Crystal  Symmetry  Theory  Computed least direct gap [eV]
lithium silver niobium oxide Li2AgNbO4  I-42m, no. 121  HSE06  4.36